Computed values

Sn(NMe2)4 adsorbed on dried amorphous SiO2, with strained, exposed Si and 1.4 free OH per nm², coverage 0.69 per nm², intact
functional: rev-vdW-DF2//r2SCAN+rVV10
remark: the same calculation in r2SCAN+rVV10 missed its lab check; one small patch, and a learned potential made the glass; the surface is metastable, as it has a lower form
adsorption energy (negative if bound): -3.07 eV